DFT results

Task: estimate the the study of adsorption in HSE06+D4 (starting from r2SCAN+rVV10's structures) result for AlCdSbS(112̄0) [R3m].
Answer: ΔE_ads(CO) at the HSE06-D4 level -0.61 eV

Q: What does r2SCAN+rVV10 give for BiLa₄S₃ [I4/mmm]?
A: The volume per atom is 28.2 Å³ per atom.